Compound; System; Functional; Remark; Closest-approach distance at 1 eV [angstrom]; Closest-approach distance at 3 eV [angstrom]; Closest-approach distance at 10 eV [angstrom]; Closest-approach distance at 30 eV [angstrom]; Closest-approach distance at 100 eV [angstrom]; Closest-approach distance at 300 eV [angstrom]
lithium–scandium neutral-atom pair in isolation; lowest-energy state found, zero impact parameter, as a function of c.m. collision energy; scalar-relativistic r2SCAN; not checked against measurements; 1.764; 1.484; 1.173; 0.919; 0.634; 0.419